First-principles data

Crystal & Space group & System & Functional & Remark & Result & experiment \\
\hline
tetragonal CdPbSTe & P4/mmm & - & GGA-PBE & - & volume 28.6 Å³/atom & - \\
monoclinic Ta$_2$SnMnO$_8$ & C2/m & spin-polarized, FM & GGA-PBEsol & - & unit-cell parameter a 8.793 angstrom; lattice constant b 5.944 angstrom; c-axis lattice parameter 6.606 angstrom; crystal density 6.389 g cm⁻³; average nearest-neighbor distance 1.879 angstrom; β (conventional cell) 92.69 deg & Ta2SnMnO8 (wodginite, C2/c): density = 7.69 g/cm³ (single crystal, natural mineral) \\
ScAlSi2O7 & C2 & +1.5% biaxial strain in the (100) plane, other dimensions held & rigid-ion Morse (force field) & - & strain energy E$_s$ 6.038 meV atom⁻¹; ⟨σ$_∥$⟩ (tension positive) 5.832 GPa & - \\
hexagonal CrGaP & P-62m & - & GGA-PBEsol & - & E$_f$ -0.09 eV atom⁻¹ & - \\
diamond-cubic Si & Fd-3m & at 8 GPa & TPSS & - & calculated band gap 0.51 eV & Si (crystalline, Fd-3m) at ambient pressure: band gap = 1.1 eV \\
trigonal MoReS$_2$Se$_2$ & P3m1 & - & optB88-vdW & - & N(E) within ~0.4 eV of E$_F$ 0.406 states/eV per atom & - \\
trigonal Ga$_2$In$_2$As$_3$P & P3m1 & biaxially strained by +3% in the (10-10) plane, cell otherwise fixed & GGA-PBEsol & - & calculated band gap 0.00 eV & - \\
orthorhombic Mo$_5$Nb & Cmmm & - & PET-OMAD-S (machine-learned potential) & - & E$_f$ -0.05 eV atom⁻¹ & - \\
trigonal Al$_2$Ni & P-3m1 & - & r2SCAN meta-GGA & - & N(E) within ~0.2 eV of E$_F$ 0.361 states/eV per atom; mean Fermi velocity ⟨v$_F$⟩ 6.588 10⁵ m/s & - \\
cubic HfC & Fm-3m & at the lattice parameters of TaC & GGA-PBEsol & - & ν (Hill average) 0.243; longitudinal wave speed c$_L$ in a polycrystal 7.067 km/s; transverse elastic wave velocity in the polycrystal 4.120 km/s; θ$_D$^el 612.1 K & unstrained HfC (Fm-3m): Poisson's ratio = 0.166 (ceramic); unstrained HfC (NaCl type, Fm-3m): Debye temperature = 461 K (298 K, diffraction, X-ray Debye-Waller factors) \\
cubic AlLaO$_3$ & - & - & GGA-PBEsol & doubtful: it includes the strain energy of another functional's geometry & E$_f$ -3.50 eV atom⁻¹ & La2Al2O6 (R-3c): formation enthalpy = -3588 kJ/mol (298 K) \\
IrCoAl2 & P4/mmm & - & GGA-PBEsol & - & N(E) within ~0.2 eV of E$_F$ 0.329 states/eV per atom; spin polarisation near the Fermi level 11.94 %; maximum spin magnetic moment on a single atom 0.200 μ_B & - \\
orthorhombic NaAs & P2$_1$2$_1$2$_1$ & at 3 GPa & GGA-PBEsol & doubtful: the cell may not be fully relaxed & calculated direct band gap 0.672 eV & - \\
WTa5Cr2N8 & C2/m & - & HSE06 hybrid DFT & - & calculated band gap 0.00 eV & - \\
hexagonal Al$_3$Cu$_3$Ir$_2$ & P-6m2 & at 4 GPa & GGA-PBE & - & volume 14.5 Å³/atom & - \\
rhombohedral W$_4$Ta$_3$ & R3 & - & EAM (force field) & without LO-TO splitting & top zone-centre optical mode 197 cm-1 & - \\
RhNiAl2 & P4/mmm & - & PW91 & doubtful: it includes the strain energy of another functional's geometry & E$_f$ -0.83 eV atom⁻¹ & - \\
rhombohedral FeMgO$_3$ & R-3 & +2% [0001] uniaxial strain & PET-OMat-S (machine-learned potential) & - & strain energy E$_s$ 2.269 meV atom⁻¹; uniaxial stress (+ tensile, − compressive) 3.432 GPa & - \\
rhombohedral TiHfPb$_2$O$_6$ & R3m & - & HSEsol & - & calculated direct band gap 4.223 eV & - \\
tetragonal Ru$_4$MoTaTi$_2$ & P4/mmm & - & PET-OMat-S (machine-learned potential) & - & lowest zone-center optical phonon frequency (negative if imaginary) 91.63 cm-1 & - \\
trigonal Mo$_3$Sn$_3$C$_4$Ge$_2$ & P3m1 & - & rev-vdW-DF2 & - & volume 16.7 Å³/atom & - \\
C49 HfGe$_2$ & - & biaxial ε$_∥$ = -0.5%, (001) plane & r2SCAN meta-GGA & - & N(E) within ~0.2 eV of E$_F$ 0.259 states/eV per atom; strain energy E$_s$ 0.644 meV atom⁻¹; ⟨σ$_∥$⟩ (tension positive) -1.117 GPa & - \\
trigonal WAlN$_2$ & P-3m1 & - & GGA-PBEsol & - & N(E) within ~0.2 eV of E$_F$ 0.233 states/eV per atom; mean Fermi velocity ⟨v$_F$⟩ 7.318 10⁵ m/s & - \\
hexagonal CuCo & P-6m2 & - & DFT-LDA & - & N(E) within ~0.2 eV of E$_F$ 1.195 states/eV per atom; mean Fermi velocity ⟨v$_F$⟩ 2.763 10⁵ m/s; spin polarisation near the Fermi level -65.87 %; maximum spin magnetic moment on a single atom 1.435 μ_B & - \\